DFT results

r2SCAN+rVV10 run on amorphous Al3O3N, reaction Al-N + H2O → Al-OH + H-N of one molecule with one Al-N bond, at one 1.82 Å bond picked as typical, with the attacked Al bonded to 2 O and 2 N, and the leaving N to 4 Al at angles of 106°, 115° and 127° to the bond, at the transition state (remark: a learned potential made the glass; other bonds change too; the attacked bond doesn't fully break) finished: Bader charge of the attacked Al = 2.44 e, Bader charge of the leaving N = -2.26 e, Bader charge of the molecule's O = -1.46 e, Bader charge of the transferred H = 0.55 e
r2SCAN+rVV10 run on AlN in the amorphous state, reaction Al-N + HCl → Al-Cl + H-N of one molecule with one Al-N bond, at one 1.85 Å bond picked for a low transition state, with the attacked Al bonded to 4 N, and the leaving N to 4 Al at angles of 88°, 92° and 113° to the bond, before the molecule comes (remark: a learned potential made the glass) finished: Bader charge of the attacked Al = 2.39 e, Bader charge of the leaving N = -2.40 e
r2SCAN+rVV10 run on amorphous Al2O3, reaction Al-O + HCl → Al-Cl + H-O of one molecule with one Al-O bond, at one 1.77 Å bond picked as typical, with the attacked Al bonded to 5 O, and the leaving O to 3 Al at angles of 130° and 134° to the bond, before the molecule comes (remark: a learned potential made the glass) finished: Bader charge of the attacked Al = 2.51 e, Bader charge of the leaving O = -1.66 e